Calculated properties

When Bi$_2$Sn$_2$O$_5$ (P2$_1$/c) is calculated with PET-MAD, harmonic, on a structure that the potential relaxed and DFT didn't, the MLIP-predicted lowest ω$_{opt}$(Γ) (< 0 if imaginary) is -34 cm-1, the ω$_{max}$(Γ) (MLIP, no LO-TO splitting) is 753 cm-1, the lowest cell-doubling zone-boundary phonon frequency (MLIP, imaginary modes shown as negative) is -34 cm-1, the frequency of the most unstable phonon mode with a machine-learned interatomic potential (negative, or 0 if all modes are stable) is -34 cm-1 and the MLIP maximum phonon frequency is 764 cm-1. When Sr$_2$GeO$_3$ (P2$_1$/c) is calculated with PET-MAD, harmonic, on a structure that the potential relaxed and DFT didn't, the MLIP-predicted lowest ω$_{opt}$(Γ) (< 0 if imaginary) is 53 cm-1, the ω$_{max}$(Γ) (MLIP, no LO-TO splitting) is 670 cm-1, the lowest cell-doubling zone-boundary phonon frequency (MLIP, imaginary modes shown as negative) is 34 cm-1, the frequency of the most unstable phonon mode with a machine-learned interatomic potential (negative, or 0 if all modes are stable) is 0 cm-1, the MLIP maximum phonon frequency is 673 cm-1 and the average phonon frequency from a machine-learning interatomic potential is 262 cm-1. We ran PET-MAD, harmonic, on a structure that the potential relaxed and DFT didn't on W$_2$RuC (P6$_3$/mmc) and found that its MLIP-predicted lowest ω$_{opt}$(Γ) (< 0 if imaginary) is 63 cm-1, its ω$_{max}$(Γ) (MLIP, no LO-TO splitting) is 602 cm-1, its lowest cell-doubling zone-boundary phonon frequency (MLIP, imaginary modes shown as negative) is 36 cm-1, its frequency of the most unstable phonon mode with a machine-learned interatomic potential (negative, or 0 if all modes are stable) is 0 cm-1, its MLIP maximum phonon frequency is 620 cm-1 and its average phonon frequency from a machine-learning interatomic potential is 269 cm-1. When Ca3Sb (P4/nmm) is calculated with PET-OMat, harmonic, on a structure that the potential relaxed and DFT didn't, the MLIP-predicted lowest ω$_{opt}$(Γ) (< 0 if imaginary) is 6 cm-1, the ω$_{max}$(Γ) (MLIP, no LO-TO splitting) is 222 cm-1, the lowest cell-doubling zone-boundary phonon frequency (MLIP, imaginary modes shown as negative) is -60 cm-1, the frequency of the most unstable phonon mode with a machine-learned interatomic potential (negative, or 0 if all modes are stable) is -60 cm-1 and the MLIP maximum phonon frequency is 239 cm-1. When Y$_3$CuAs$_2$O$_2$ (Pnma) is calculated with PET-MAD, harmonic, on a structure that the potential relaxed and DFT didn't, the MLIP-predicted lowest ω$_{opt}$(Γ) (< 0 if imaginary) is 51 cm-1, the ω$_{max}$(Γ) (MLIP, no LO-TO splitting) is 554 cm-1, the lowest cell-doubling zone-boundary phonon frequency (MLIP, imaginary modes shown as negative) is 32 cm-1, the frequency of the most unstable phonon mode with a machine-learned interatomic potential (negative, or 0 if all modes are stable) is 0 cm-1, the MLIP maximum phonon frequency is 564 cm-1 and the average phonon frequency from a machine-learning interatomic potential is 220 cm-1. We ran PET-MAD, harmonic, on a structure that the potential relaxed and DFT didn't on InC (Pma2) and found that its MLIP-predicted lowest ω$_{opt}$(Γ) (< 0 if imaginary) is -12 cm-1, its ω$_{max}$(Γ) (MLIP, no LO-TO splitting) is 1556 cm-1, its lowest cell-doubling zone-boundary phonon frequency (MLIP, imaginary modes shown as negative) is -12 cm-1 and its MLIP maximum phonon frequency is 1615 cm-1. We ran PET-MAD, harmonic, on a structure that the potential relaxed and DFT didn't on RuPd$_3$P$_5$ (Pc) and found that its MLIP-predicted lowest ω$_{opt}$(Γ) (< 0 if imaginary) is 19 cm-1, its ω$_{max}$(Γ) (MLIP, no LO-TO splitting) is 476 cm-1, its lowest cell-doubling zone-boundary phonon frequency (MLIP, imaginary modes shown as negative) is 10 cm-1, its frequency of the most unstable phonon mode with a machine-learned interatomic potential (negative, or 0 if all modes are stable) is 0 cm-1, its MLIP maximum phonon frequency is 476 cm-1 and its average phonon frequency from a machine-learning interatomic potential is 239 cm-1. When BaIr$_2$O$_5$ (Imma) is calculated with PET-OMat, harmonic, on a structure that the potential relaxed and DFT didn't, the MLIP-predicted lowest ω$_{opt}$(Γ) (< 0 if imaginary) is 45 cm-1, the ω$_{max}$(Γ) (MLIP, no LO-TO splitting) is 686 cm-1, the lowest cell-doubling zone-boundary phonon frequency (MLIP, imaginary modes shown as negative) is 44 cm-1, the frequency of the most unstable phonon mode with a machine-learned interatomic potential (negative, or 0 if all modes are stable) is 0 cm-1, the MLIP maximum phonon frequency is 686 cm-1 and the average phonon frequency from a machine-learning interatomic potential is 314 cm-1. We ran PET-MAD, harmonic, on a structure that the potential relaxed and DFT didn't on PdAl$_2$O$_4$ (P2/m) and found that its MLIP-predicted lowest ω$_{opt}$(Γ) (< 0 if imaginary) is 18 cm-1, its ω$_{max}$(Γ) (MLIP, no LO-TO splitting) is 947 cm-1, its lowest cell-doubling zone-boundary phonon frequency (MLIP, imaginary modes shown as negative) is 9 cm-1, its frequency of the most unstable phonon mode with a machine-learned interatomic potential (negative, or 0 if all modes are stable) is 0 cm-1, its MLIP maximum phonon frequency is 957 cm-1 and its average phonon frequency from a machine-learning interatomic potential is 450 cm-1. We ran PET-MAD, harmonic, on a structure that the potential relaxed and DFT didn't on Cu$_4$WO$_5$ (Cm) and found that its MLIP-predicted lowest ω$_{opt}$(Γ) (< 0 if imaginary) is 69 cm-1, its ω$_{max}$(Γ) (MLIP, no LO-TO splitting) is 800 cm-1, its lowest cell-doubling zone-boundary phonon frequency (MLIP, imaginary modes shown as negative) is 21 cm-1, its frequency of the most unstable phonon mode with a machine-learned interatomic potential (negative, or 0 if all modes are stable) is 0 cm-1, its MLIP maximum phonon frequency is 992 cm-1 and its average phonon frequency from a machine-learning interatomic potential is 321 cm-1. When Ag$_5$S$_3$ (Cmcm) is calculated with PET-MAD, harmonic, on a structure that the potential relaxed and DFT didn't, the MLIP-predicted lowest ω$_{opt}$(Γ) (< 0 if imaginary) is 5 cm-1, the ω$_{max}$(Γ) (MLIP, no LO-TO splitting) is 467 cm-1, the lowest cell-doubling zone-boundary phonon frequency (MLIP, imaginary modes shown as negative) is -29 cm-1, the frequency of the most unstable phonon mode with a machine-learned interatomic potential (negative, or 0 if all modes are stable) is -29 cm-1 and the MLIP maximum phonon frequency is 467 cm-1. We ran PET-MAD, harmonic, on a structure that the potential relaxed and DFT didn't on NiBBi (P-1) and found that its MLIP-predicted lowest ω$_{opt}$(Γ) (< 0 if imaginary) is 6 cm-1, its ω$_{max}$(Γ) (MLIP, no LO-TO splitting) is 812 cm-1, its lowest cell-doubling zone-boundary phonon frequency (MLIP, imaginary modes shown as negative) is 3 cm-1, its frequency of the most unstable phonon mode with a machine-learned interatomic potential (negative, or 0 if all modes are stable) is 0 cm-1, its MLIP maximum phonon frequency is 812 cm-1 and its average phonon frequency from a machine-learning interatomic potential is 273 cm-1.